Relaxed structures from a DFT study of Si on C's site near the interface of SiO2 on the polar faces of 4H-SiC (model 3)

They can include metastable forms and reference structures, such as a clean host or a free molecule. Learned potentials proposed many of the starting structures, and made any amorphous part.

A periodic cell (C90H8O62Si120, charge +2), relaxed in r2SCAN:
280
Lattice="11.0972 0 0 -0.4268 11.089 0 -0.2774 0.1456 26.3739" pbc="T T T"
C 8.04 0.785 0.646
C 4.135 4.495 0.579
C 3.284 7.485 0.568
C 0.044 0.047 0.722
C 5.04 1.523 0.667
C 1.972 2.171 0.71
C 10.137 3.005 0.7
C 7.144 3.759 0.653
C 1.166 5.213 0.713
C 6.321 6.704 0.731
C 5.518 9.643 0.651
C 9.307 5.958 0.765
C 0.34 8.167 0.759
C 8.515 8.977 0.788
C 2.426 10.416 0.806
Si 9.771 1.259 1.248
Si 3.731 2.754 1.201
Si 2.876 5.737 1.235
Si 6.748 2.025 1.281
Si 0.725 3.496 1.306
Si 8.853 4.237 1.295
Si 5.86 4.977 1.274
Si -0.1 6.449 1.336
Si 8.036 7.198 1.309
Si 5.022 7.939 1.27
Si 2.032 8.651 1.344
Si 7.179 10.184 1.34
Si 4.204 10.884 1.252
Si 10.23 9.439 1.374
Si 1.619 0.539 1.597
C 3.732 2.753 3.134
C 9.736 1.271 3.178
C 6.735 2.016 3.178
C 0.753 3.49 3.198
C 8.863 4.23 3.195
C 5.87 4.973 3.169
C 2.892 5.723 3.151
C -0.089 6.452 3.223
C 8.028 7.208 3.2
C 5.021 7.937 3.171
C 2.046 8.666 3.232
C 7.175 10.161 3.215
C 4.178 10.886 3.172
C 10.181 9.419 3.255
C 1.621 0.543 3.385
Si 6.309 0.294 3.824
Si 8.444 2.505 3.816
Si 5.445 3.251 3.794
Si 2.465 3.988 3.789
Si 10.57 4.732 3.836
Si 7.583 5.47 3.813
Si 4.595 6.208 3.795
Si 1.616 6.937 3.835
Si 6.74 8.43 3.81
Si 3.754 9.167 3.823
Si 8.885 10.649 3.848
Si 3.354 1.043 3.858
Si 0.313 1.789 3.883
Si 9.733 7.69 3.852
Si 0.768 9.885 3.91
C 6.308 0.288 5.727
C 8.443 2.507 5.722
C 5.448 3.249 5.704
C 2.465 3.974 5.69
C 10.581 4.734 5.739
C 7.586 5.47 5.719
C 4.597 6.208 5.696
C 1.619 6.944 5.732
C 6.749 8.427 5.702
C 3.751 9.169 5.723
C 8.878 10.644 5.747
C 3.337 1.034 5.753
C 0.325 1.781 5.768
C 9.733 7.689 5.752
C 0.758 9.906 5.784
Si 6.73 2.016 6.336
Si 3.748 2.761 6.348
Si 8.871 4.237 6.343
Si 5.872 4.977 6.33
Si 2.892 5.686 6.306
Si 8.021 7.195 6.346
Si 5.049 7.936 6.301
Si 2.04 8.675 6.346
Si 7.169 10.144 6.348
Si 1.617 0.549 6.385
Si 9.72 1.279 6.368
Si 0.764 3.504 6.365
Si -0.083 6.459 6.372
Si 10.15 9.411 6.393
Si 4.179 10.885 6.364
C 6.725 2.015 8.228
C 3.736 2.758 8.242
C 8.877 4.245 8.235
C 5.864 4.981 8.232
C 2.878 5.672 8.184
C 8.027 7.2 8.242
C 5.06 7.942 8.18
C 2.021 8.696 8.235
C 7.17 10.139 8.246
C 1.608 0.549 8.29
C 9.722 1.275 8.251
C 0.764 3.502 8.265
C -0.076 6.47 8.281
C 10.153 9.416 8.296
C 4.168 10.881 8.263
Si 3.333 7.414 8.65
Si 7.16 3.75 8.834
Si 6.321 6.707 8.847
Si 10.993 0.055 8.927
Si 8.015 0.781 8.857
Si 5.01 1.528 8.868
Si 2.043 2.276 8.915
Si 10.149 2.997 8.872
Si 4.153 4.471 8.875
Si 1.189 5.22 8.905
Si 9.309 5.974 8.878
Si 0.341 8.195 8.934
Si 8.451 8.912 8.912
Si 5.463 9.654 8.866
Si 2.46 10.399 8.91
C 8.011 0.789 10.734
C 7.155 3.763 10.702
C 6.352 6.708 10.742
C 10.977 0.071 10.848
C 4.999 1.524 10.759
C 2.033 2.299 10.836
C 10.128 2.983 10.758
C 4.15 4.435 10.789
C 1.128 5.186 10.825
C 9.326 5.983 10.772
Si 3.262 7.409 10.842
C 8.451 8.911 10.839
C 5.493 9.702 10.767
C 2.44 10.462 10.823
C 0.314 8.222 10.878
Si 6.719 2.032 11.294
Si 8.87 4.248 11.325
Si 5.864 4.985 11.326
Si 9.655 1.303 11.443
Si 0.693 3.486 11.44
Si 7.185 10.186 11.409
Si 4.175 10.905 11.418
Si 1.578 0.601 11.471
Si 3.758 2.741 11.494
Si -0.088 6.476 11.493
Si 8.053 7.165 11.464
Si 5.262 8.027 11.499
Si 10.118 9.466 11.548
Si 2.787 5.447 11.648
Si 1.879 8.91 11.678
C 6.71 2.007 13.103
C 8.899 4.263 13.147
C 5.846 4.994 13.14
C 0.697 3.515 13.326
C 5.051 7.901 13.341
C 7.139 10.123 13.282
C 4.185 10.889 13.299
C 1.589 0.595 13.355
C 9.601 1.308 13.364
C -0.066 6.494 13.402
C 8.027 7.118 13.391
C 3.783 2.773 13.484
C 10.138 9.473 13.508
C 2.847 5.629 13.566
C 2.048 8.763 13.552
Si 6.319 0.35 13.8
Si 0.217 1.801 13.885
Si 8.274 2.664 13.881
Si 5.641 3.304 13.916
Si 10.503 4.764 13.921
Si 7.529 5.268 13.909
Si 4.639 6.137 13.916
Si 6.769 8.376 13.922
Si 3.346 1.022 13.963
Si 3.861 9.188 14.033
Si 8.765 10.685 14.038
Si 2.366 3.879 14.139
Si 1.628 6.994 14.107
Si 9.714 7.691 14.052
Si 0.763 10.028 14.168
C 7.157 3.734 15.128
O 6.436 0.569 15.41
O 0.054 1.839 15.492
O 10.209 4.851 15.542
O 4.91 5.969 15.514
H 9.705 7.661 15.532
O 6.739 8.291 15.539
O 3.384 0.823 15.579
O 4.242 9.158 15.649
O 2.008 3.587 15.746
O 1.726 7.198 15.732
O 8.445 10.707 15.662
O 0.938 10.278 15.796
H 7.162 3.729 16.213
Si 7.1 11.14 16.494
Si 0.947 2.618 16.59
Si 5.565 8.769 16.563
Si 2.368 0.173 16.665
Si 10.49 4.882 17.142
Si 4.739 6.06 17.118
Si 1.86 6.732 17.286
O 6.297 9.992 17.328
O 1.662 1.438 17.408
O 7.899 1.256 17.473
O -0.097 3.397 17.541
O 3.197 5.875 17.49
O 0.625 5.792 17.555
O 5.226 7.55 17.558
O 5.538 4.871 17.829
O 2.722 10.524 17.845
O 9.305 5.542 18.021
O 1.822 7.836 18.456
Si 7.613 1.69 18.988
O 7.059 3.203 19.058
Si 5.733 4.108 19.244
O 10.497 7.658 19.44
Si 9.612 6.283 19.464
Si 2.588 10.526 19.465
O 4.475 3.167 19.631
O 6.546 0.689 19.701
Si 0.898 8.221 19.749
O 9.018 1.613 19.786
O 3.844 9.611 19.933
O 1.16 9.828 19.864
O 8.164 6.677 20.035
O 3.079 0.934 20.088
O 10.411 5.165 20.341
O 5.962 5.224 20.385
O 5.879 7.877 20.534
Si 3.864 2.18 20.776
Si 6.763 6.558 20.819
Si 4.781 8.939 21.066
O 1.34 7.614 21.194
Si 6.296 0.604 21.316
Si 9.073 1.693 21.393
O 5.051 1.558 21.689
O 2.933 3.048 21.763
O 9.423 3.189 21.847
Si 10.363 4.497 21.813
O 5.585 10.166 21.775
O 10.155 0.659 21.994
O 7.631 1.222 21.995
O 2.81 5.7 22.093
O 3.806 8.139 22.067
Si 2.467 7.271 22.303
O 0.702 4.148 22.437
O 7.107 6.4 22.398
Si 2.303 4.255 22.617
O 9.659 5.582 22.762
O 8.742 9.63 23.234
Si 8.275 6.002 23.429
Si 9.513 11.045 23.419
O 2.012 7.584 23.869
O -0.113 10.989 24.096
O 2.711 4.192 24.206
O 8.684 7.276 24.323
Si 8.066 8.736 24.4
O 9.058 0.822 24.459
O 7.803 4.905 24.494
O 6.458 8.611 24.507
O 7.16 2.426 24.643
O 5.298 4.133 24.586
O 5.974 11.102 24.645
O 4.103 6.411 24.746
O 3.961 9.119 24.677
Si 3.182 7.729 25.028
Si 3.934 4.825 25.078
Si 7.611 0.987 25.159
Si 6.777 3.875 25.166
Si 5.395 9.674 25.161
Si 0.82 0.38 25.534
O 1.389 1.953 25.686
O 8.545 9.444 25.771
O 1.768 10.566 25.773
H 4.776 1.65 25.941
H 9.886 3.175 25.975
H 0.836 5.352 25.987
H 6.062 6.849 26.01
H 0.06 8.32 26.034
H 9.063 6.116 26.05

A periodic cell (C90H8O62Si120, charge +3, net moment 1 μB), relaxed in r2SCAN:
280
Lattice="11.0972 0 0 -0.4268 11.089 0 -0.2774 0.1456 26.3739" pbc="T T T"
C 8.04 0.784 0.643
C 7.15 3.76 0.649
C 4.141 4.501 0.575
C 3.287 7.495 0.564
C 5.521 9.645 0.648
C 0.038 0.042 0.72
C 5.048 1.528 0.661
C 1.989 2.147 0.687
C 10.142 2.999 0.698
C 1.175 5.203 0.709
C 6.323 6.705 0.728
C 9.311 5.957 0.761
C 0.341 8.167 0.75
C 8.512 8.975 0.782
C 2.435 10.439 0.782
Si 3.747 2.763 1.2
Si 2.882 5.739 1.236
Si 9.76 1.258 1.252
Si 6.755 2.029 1.279
Si 0.716 3.499 1.317
Si 8.854 4.239 1.295
Si 5.867 4.98 1.272
Si -0.1 6.444 1.335
Si 8.037 7.196 1.306
Si 5.027 7.942 1.269
Si 2.025 8.643 1.345
Si 7.182 10.183 1.338
Si 4.222 10.89 1.253
Si 10.22 9.429 1.375
Si 1.592 0.531 1.611
C 3.732 2.753 3.129
C 2.894 5.725 3.149
C 9.738 1.27 3.178
C 6.737 2.017 3.176
C 0.757 3.486 3.197
C 8.867 4.23 3.194
C 5.872 4.974 3.167
C -0.086 6.452 3.22
C 8.03 7.208 3.197
C 5.023 7.938 3.169
C 2.047 8.672 3.224
C 7.176 10.161 3.213
C 4.179 10.888 3.168
C 10.182 9.418 3.252
C 1.62 0.541 3.388
Si 6.312 0.295 3.823
Si 8.445 2.505 3.817
Si 5.449 3.252 3.792
Si 2.47 3.99 3.789
Si 10.571 4.732 3.837
Si 7.586 5.47 3.812
Si 4.599 6.209 3.793
Si 1.618 6.937 3.833
Si 6.743 8.429 3.808
Si 3.759 9.169 3.82
Si 8.884 10.647 3.848
Si 3.357 1.044 3.856
Si 0.31 1.788 3.888
Si 9.733 7.687 3.851
Si 0.765 9.882 3.914
C 6.31 0.289 5.725
C 8.445 2.507 5.722
C 5.449 3.249 5.702
C 2.466 3.975 5.69
C 10.583 4.734 5.738
C 7.588 5.47 5.718
C 4.599 6.209 5.694
C 1.621 6.946 5.729
C 6.752 8.427 5.699
C 3.752 9.171 5.719
C 8.88 10.643 5.746
C 3.337 1.036 5.75
C 0.326 1.782 5.769
C 9.735 7.688 5.751
C 0.76 9.905 5.784
Si 6.731 2.017 6.335
Si 3.749 2.762 6.347
Si 8.872 4.237 6.343
Si 5.874 4.977 6.327
Si 2.894 5.688 6.303
Si 8.022 7.194 6.343
Si 5.052 7.937 6.295
Si 2.043 8.676 6.343
Si 7.17 10.145 6.345
Si 1.618 0.55 6.385
Si 9.72 1.279 6.369
Si 0.766 3.505 6.366
Si -0.082 6.459 6.37
Si 10.15 9.41 6.392
Si 4.181 10.887 6.361
C 6.726 2.015 8.227
C 3.736 2.758 8.241
C 8.878 4.245 8.234
C 5.864 4.981 8.231
C 2.88 5.674 8.186
C 8.029 7.2 8.241
C 5.064 7.943 8.175
C 2.025 8.694 8.237
C 7.172 10.139 8.245
C 1.609 0.548 8.29
C 9.723 1.275 8.252
C 0.765 3.502 8.265
C -0.075 6.469 8.281
C 10.155 9.415 8.296
C 4.169 10.883 8.261
Si 3.342 7.416 8.639
Si 7.161 3.75 8.832
Si 6.323 6.707 8.84
Si 10.993 0.054 8.927
Si 8.016 0.782 8.855
Si 5.011 1.53 8.867
Si 2.043 2.276 8.915
Si 10.149 2.996 8.872
Si 4.154 4.471 8.873
Si 1.189 5.22 8.903
Si 9.309 5.973 8.876
Si 0.343 8.193 8.931
Si 8.453 8.911 8.909
Si 5.465 9.657 8.859
Si 2.462 10.4 8.908
C 8.007 0.789 10.734
C 7.152 3.764 10.702
C 6.337 6.709 10.738
C 10.976 0.069 10.848
C 4.997 1.529 10.758
C 2.033 2.298 10.837
C 10.126 2.983 10.758
C 4.145 4.442 10.79
C 1.128 5.188 10.826
C 9.32 5.982 10.771
Si 3.248 7.404 10.839
C 8.453 8.909 10.838
C 5.487 9.703 10.762
C 2.442 10.458 10.823
C 0.325 8.216 10.876
Si 6.717 2.034 11.297
Si 8.866 4.247 11.328
Si 5.862 4.982 11.33
Si 9.652 1.303 11.446
Si 0.689 3.484 11.445
Si 7.187 10.187 11.41
Si 4.173 10.912 11.422
Si 1.572 0.602 11.477
Si 3.754 2.742 11.501
Si -0.094 6.473 11.499
Si 8.052 7.167 11.469
Si 5.277 8.037 11.502
Si 10.118 9.469 11.554
Si 2.78 5.438 11.663
Si 1.871 8.922 11.694
C 6.707 2.006 13.105
C 8.895 4.262 13.148
C 5.842 4.993 13.141
C 0.693 3.515 13.329
C 5.034 7.898 13.33
C 7.134 10.121 13.28
C 4.182 10.891 13.3
C 1.585 0.594 13.357
C 9.597 1.306 13.365
C -0.071 6.493 13.406
C 8.02 7.116 13.391
C 3.779 2.774 13.487
C 10.135 9.471 13.508
C 2.842 5.628 13.57
C 2.044 8.762 13.554
Si 6.316 0.352 13.804
Si 0.212 1.801 13.89
Si 8.27 2.664 13.886
Si 5.638 3.303 13.921
Si 10.496 4.762 13.927
Si 7.524 5.264 13.914
Si 4.635 6.13 13.922
Si 6.766 8.377 13.921
Si 3.342 1.023 13.97
Si 3.853 9.193 14.037
Si 8.761 10.683 14.042
Si 2.36 3.875 14.148
Si 1.621 6.993 14.116
Si 9.708 7.69 14.058
Si 0.756 10.031 14.176
C 7.153 3.733 15.131
O 6.437 0.567 15.411
O 0.048 1.838 15.495
O 10.198 4.847 15.544
O 4.909 5.971 15.515
H 9.696 7.661 15.537
O 6.72 8.284 15.533
O 3.38 0.821 15.582
O 4.235 9.158 15.647
O 1.725 7.204 15.734
O 8.441 10.697 15.661
O 2.002 3.583 15.75
O 0.935 10.277 15.8
H 7.157 3.728 16.217
Si 7.099 11.137 16.499
Si 0.94 2.616 16.599
Si 5.555 8.768 16.568
Si 2.366 0.172 16.674
Si 10.481 4.882 17.147
Si 4.733 6.056 17.123
Si 1.857 6.731 17.29
O 6.294 9.987 17.328
O 1.657 1.436 17.412
O 7.905 1.252 17.473
O -0.105 3.396 17.544
O 0.617 5.795 17.546
O 3.191 5.866 17.483
O 5.215 7.548 17.56
O 5.537 4.87 17.829
O 2.723 10.522 17.848
O 9.298 5.544 18.024
O 1.823 7.832 18.46
Si 7.617 1.69 18.988
O 7.06 3.202 19.05
Si 5.735 4.106 19.245
O 10.497 7.66 19.438
Si 9.61 6.286 19.467
Si 2.589 10.526 19.47
O 4.477 3.165 19.631
O 6.554 0.687 19.702
O 9.023 1.62 19.785
Si 0.896 8.221 19.751
O 3.846 9.611 19.935
O 1.161 9.828 19.866
O 8.165 6.68 20.042
O 3.081 0.934 20.092
O 10.414 5.166 20.34
O 5.966 5.22 20.386
O 5.874 7.872 20.538
Si 3.869 2.178 20.778
Si 6.762 6.556 20.822
Si 4.782 8.939 21.069
O 1.337 7.613 21.196
Si 6.302 0.601 21.316
Si 9.078 1.697 21.391
O 5.059 1.557 21.689
O 2.941 3.047 21.769
Si 10.367 4.499 21.811
O 5.589 10.165 21.779
O 9.426 3.191 21.852
O 10.164 0.664 21.992
O 7.64 1.216 21.998
O 2.816 5.702 22.098
O 3.804 8.145 22.075
Si 2.466 7.273 22.299
O 0.706 4.149 22.438
O 7.106 6.399 22.403
Si 2.306 4.256 22.613
O 9.666 5.586 22.762
O 8.734 9.63 23.229
Si 8.28 6.002 23.425
Si 9.507 11.041 23.407
O 2.012 7.585 23.871
O -0.116 10.973 24.095
O 2.711 4.194 24.208
O 8.685 7.276 24.325
Si 8.062 8.733 24.395
O 9.07 0.819 24.464
O 7.814 4.907 24.497
O 6.455 8.609 24.51
O 7.169 2.427 24.642
O 5.303 4.134 24.585
O 5.978 11.104 24.644
O 4.111 6.415 24.749
O 3.954 9.13 24.682
Si 3.186 7.731 25.018
Si 3.939 4.828 25.069
Si 7.617 0.987 25.153
Si 6.785 3.877 25.16
Si 5.396 9.678 25.155
Si 0.787 0.374 25.532
O 1.413 1.943 25.697
O 8.546 9.445 25.767
O 1.789 10.626 25.782
H 4.785 1.656 25.935
H 9.888 3.174 25.973
H 0.842 5.341 25.983
H 9.064 6.115 26.045
H 6.064 6.851 26.006
H 0.055 8.315 26.025

A periodic cell (C90H8O62Si120, charge +4), relaxed in r2SCAN:
280
Lattice="11.0972 0 0 -0.4268 11.089 0 -0.2774 0.1456 26.3739" pbc="T T T"
C 8.037 0.784 0.637
C 7.148 3.761 0.643
C 4.139 4.505 0.569
C 3.287 7.502 0.557
C 5.52 9.648 0.642
C 0.035 0.04 0.711
C 5.045 1.532 0.652
C 1.994 2.131 0.667
C 10.142 2.998 0.69
C 1.176 5.203 0.699
C 6.32 6.707 0.721
C 0.339 8.167 0.741
C 9.309 5.958 0.752
C 8.511 8.973 0.765
C 2.438 10.444 0.762
Si 3.746 2.774 1.198
Si 2.88 5.747 1.236
Si 9.749 1.26 1.251
Si 6.752 2.035 1.276
Si 0.703 3.511 1.319
Si 8.845 4.244 1.292
Si 5.862 4.984 1.27
Si -0.108 6.448 1.333
Si 8.028 7.199 1.303
Si 5.022 7.948 1.266
Si 2.017 8.645 1.345
Si 7.175 10.189 1.335
Si 4.221 10.898 1.252
Si 10.212 9.43 1.374
Si 1.574 0.533 1.61
C 3.73 2.753 3.122
C 2.893 5.727 3.144
C 9.737 1.269 3.173
C 6.735 2.016 3.171
C 0.758 3.484 3.19
C 8.867 4.229 3.188
C 5.871 4.974 3.162
C -0.086 6.452 3.213
C 8.03 7.207 3.191
C 5.023 7.938 3.164
C 2.046 8.674 3.218
C 10.18 9.418 3.246
C 7.177 10.159 3.207
C 4.179 10.889 3.164
C 1.62 0.539 3.382
Si 6.31 0.296 3.824
Si 8.44 2.505 3.819
Si 5.447 3.253 3.794
Si 2.47 3.993 3.792
Si 10.565 4.736 3.839
Si 7.581 5.471 3.815
Si 4.597 6.212 3.795
Si 1.616 6.939 3.835
Si 6.739 8.43 3.81
Si 3.757 9.17 3.821
Si 3.356 1.045 3.857
Si 0.305 1.789 3.891
Si 9.729 7.688 3.854
Si 0.761 9.882 3.917
Si 8.88 10.647 3.851
C 6.309 0.287 5.722
C 3.336 1.035 5.747
C 8.444 2.506 5.719
C 5.447 3.248 5.698
C 2.465 3.974 5.685
C 10.583 4.733 5.734
C 7.587 5.469 5.715
C 4.598 6.208 5.691
C 1.62 6.946 5.725
C 9.733 7.687 5.748
C 6.751 8.426 5.698
C 3.751 9.17 5.715
C 8.879 10.642 5.744
C 0.326 1.78 5.766
C 0.758 9.904 5.781
Si 6.73 2.015 6.337
Si 3.748 2.761 6.35
Si 8.871 4.236 6.346
Si 5.873 4.976 6.331
Si 2.893 5.686 6.305
Si 8.021 7.194 6.348
Si 5.05 7.937 6.298
Si 2.042 8.677 6.345
Si 7.17 10.143 6.35
Si 1.619 0.548 6.388
Si 9.72 1.277 6.372
Si 0.766 3.503 6.369
Si -0.081 6.458 6.373
Si 10.151 9.409 6.396
Si 4.181 10.886 6.363
C 6.725 2.015 8.225
C 3.735 2.757 8.239
C 8.878 4.243 8.232
C 5.863 4.981 8.23
C 2.878 5.67 8.18
C 8.027 7.198 8.241
C 5.062 7.943 8.175
C 2.026 8.692 8.232
C 7.173 10.137 8.245
C 1.61 0.546 8.29
C 9.724 1.272 8.251
C 0.764 3.499 8.263
C -0.076 6.467 8.279
C 10.157 9.412 8.296
C 4.17 10.882 8.26
Si 3.338 7.41 8.641
Si 7.159 3.75 8.834
Si 6.319 6.707 8.844
Si 10.995 0.052 8.929
Si 8.016 0.781 8.858
Si 5.01 1.529 8.869
Si 2.044 2.274 8.917
Si 10.148 2.995 8.874
Si 4.152 4.471 8.875
Si 1.188 5.217 8.905
Si 9.308 5.972 8.878
Si 0.347 8.191 8.929
Si 8.454 8.91 8.913
Si 5.465 9.656 8.863
Si 2.463 10.397 8.908
C 8.009 0.79 10.734
C 7.15 3.767 10.701
C 6.325 6.715 10.739
C 10.979 0.068 10.848
C 4.997 1.532 10.758
C 2.033 2.296 10.836
C 10.123 2.98 10.758
C 4.141 4.445 10.789
C 1.121 5.18 10.824
C 9.316 5.983 10.771
Si 3.251 7.399 10.836
C 8.46 8.907 10.84
C 5.493 9.709 10.764
C 2.448 10.455 10.822
C 0.344 8.208 10.874
Si 6.717 2.036 11.3
Si 8.864 4.246 11.331
Si 5.857 4.985 11.334
Si 0.686 3.48 11.448
Si 7.192 10.19 11.416
Si 4.178 10.917 11.427
Si 1.574 0.603 11.481
Si 9.652 1.303 11.451
Si 3.753 2.745 11.505
Si -0.095 6.469 11.504
Si 8.049 7.169 11.476
Si 5.268 8.052 11.515
Si 10.124 9.471 11.562
Si 2.77 5.439 11.664
Si 1.877 8.933 11.704
C 6.708 2.007 13.106
C 8.895 4.261 13.149
C 5.842 4.994 13.143
C 0.693 3.513 13.329
C 5.038 7.901 13.338
C 7.138 10.121 13.283
C 4.185 10.892 13.302
C 1.588 0.593 13.358
C 9.599 1.305 13.366
C -0.071 6.492 13.406
C 8.02 7.115 13.395
C 3.78 2.775 13.487
C 10.14 9.469 13.51
C 2.841 5.627 13.569
C 2.051 8.761 13.554
Si 6.319 0.353 13.809
Si 0.213 1.801 13.895
Si 8.27 2.664 13.89
Si 5.638 3.304 13.925
Si 10.496 4.761 13.931
Si 7.524 5.264 13.918
Si 4.634 6.131 13.927
Si 6.769 8.377 13.931
Si 3.345 1.024 13.974
Si 3.86 9.196 14.048
Si 8.763 10.684 14.049
Si 1.622 6.991 14.12
Si 9.71 7.688 14.063
Si 2.359 3.875 14.152
Si 0.759 10.033 14.183
C 7.153 3.733 15.134
O 6.44 0.567 15.413
O 0.049 1.837 15.498
O 10.193 4.844 15.544
O 4.908 5.97 15.518
H 9.698 7.662 15.542
O 6.724 8.286 15.541
O 3.382 0.822 15.584
O 1.729 7.209 15.733
O 4.239 9.163 15.654
O 8.443 10.697 15.665
O 2.001 3.583 15.75
O 0.941 10.277 15.802
H 7.156 3.729 16.219
Si 7.101 11.138 16.505
Si 0.939 2.616 16.604
Si 5.558 8.769 16.578
Si 2.37 0.174 16.68
Si 10.478 4.882 17.149
Si 4.732 6.056 17.128
Si 1.856 6.733 17.291
O 6.297 9.99 17.334
O 1.658 1.437 17.415
O 7.902 1.259 17.472
O -0.105 3.398 17.546
O 0.614 5.799 17.537
O 3.189 5.867 17.484
O 5.215 7.548 17.564
O 5.536 4.869 17.831
O 2.727 10.524 17.852
O 9.295 5.544 18.024
O 1.821 7.836 18.458
Si 7.614 1.693 18.988
O 7.057 3.204 19.059
Si 5.731 4.107 19.249
O 10.493 7.663 19.435
Si 9.607 6.289 19.465
Si 2.587 10.528 19.474
O 4.472 3.169 19.637
O 6.556 0.685 19.704
Si 0.891 8.226 19.746
O 9.022 1.622 19.782
O 3.841 9.61 19.941
O 1.156 9.831 19.866
O 8.164 6.681 20.044
O 3.081 0.934 20.099
O 10.413 5.171 20.34
O 5.96 5.224 20.39
O 5.873 7.877 20.538
Si 3.871 2.178 20.781
Si 6.759 6.56 20.818
Si 4.78 8.941 21.07
O 1.334 7.615 21.191
Si 6.303 0.6 21.316
Si 9.076 1.701 21.385
O 5.064 1.561 21.693
O 2.943 3.042 21.779
Si 10.364 4.5 21.807
O 5.584 10.165 21.787
O 9.419 3.195 21.853
O 10.169 0.674 21.989
O 7.646 1.207 22.003
O 2.813 5.701 22.099
O 3.805 8.143 22.081
Si 2.464 7.273 22.288
O 0.7 4.146 22.44
O 7.103 6.408 22.403
Si 2.3 4.255 22.608
O 9.666 5.583 22.767
O 8.725 9.633 23.22
Si 8.28 6.007 23.417
Si 9.503 11.041 23.392
O 2.009 7.583 23.867
O -0.119 10.959 24.088
O 2.7 4.199 24.211
O 8.685 7.278 24.325
Si 8.057 8.732 24.381
O 9.079 0.813 24.47
O 7.806 4.922 24.502
O 6.451 8.611 24.511
O 7.181 2.434 24.637
O 5.296 4.125 24.585
O 5.976 11.112 24.641
O 3.946 9.14 24.682
O 4.118 6.42 24.751
Si 3.186 7.732 25.001
Si 7.62 0.991 25.139
Si 6.783 3.882 25.147
Si 3.935 4.831 25.055
Si 5.391 9.684 25.142
Si 0.777 0.366 25.518
O 1.421 1.936 25.696
O 8.543 9.441 25.761
O 1.798 10.646 25.776
H 4.782 1.661 25.926
H 9.887 3.174 25.964
H 0.843 5.34 25.974
H 9.058 6.12 26.036
H 6.059 6.854 25.999
H 0.051 8.317 26.016
